Calculated properties

Formula; Case; Method; Remark; Activation barrier from the adsorbed reactant [eV]
elementary step CCHCHC(CC)CC* + * → CCHCHCCC* + C2* on Ru(101̄1); -; r²SCAN+rVV10//rev-vdW-DF2; "the same calculation in rev-vdW-DF2 missed its lab check; the barrier may be far too high, as the path may not begin at the reactant's lowest pose"; 1.19
the reaction Mo(N(CH3)2)4* → Mo(CH3NCH2)(N(CH3)2)3* + H* on Mo(110) precovered with 14.3 Si per nm²; 1.75 nm² cell; r²SCAN+rVV10//rev-vdW-DF2; "the same calculation in rev-vdW-DF2 missed its lab check on clean surfaces' barriers; includes a transfer of charge that depends on the cell, and is probably overstated"; 0.74